{"formula": "NaAgI2", "sg": "I41/amd", "xc": "a fit to the RPA's screening (on r2SCAN's bands)", "reciprocal screening length [Å⁻¹]": 1.18}
{"formula": "rhombohedral NaLu2AuO4", "sg": "#166", "xc": "a fit to the RPA's screening (on r2SCAN's bands)", "reciprocal screening length [Å⁻¹]": 1.38}
{"formula": "trigonal CaCd2AsP", "sg": "#156", "xc": "a fit to the RPA's screening (on r2SCAN's bands)", "reciprocal screening length [Å⁻¹]": 1.25}
{"formula": "rhombohedral Tl3AsS3", "sg": "#160", "xc": "a fit to the RPA's screening (on r2SCAN's bands)", "reciprocal screening length [Å⁻¹]": 1.20}
{"formula": "NaLi2Sb", "sg": "Fm-3m", "xc": "a fit to the RPA's screening (on r2SCAN's bands)", "reciprocal screening length [Å⁻¹]": 1.08}
{"formula": "tetragonal SrHgSiS4", "sg": "#82", "xc": "a fit to the RPA's screening (on r2SCAN's bands)", "reciprocal screening length [Å⁻¹]": 1.25}
{"formula": "RaCaI4", "sg": "P2/c", "xc": "a fit to the RPA's screening (on r2SCAN's bands)", "reciprocal screening length [Å⁻¹]": 1.15}
{"formula": "monoclinic Li2LuScO4", "sg": "#13", "xc": "a fit to the RPA's screening (on r2SCAN's bands)", "reciprocal screening length [Å⁻¹]": 1.41}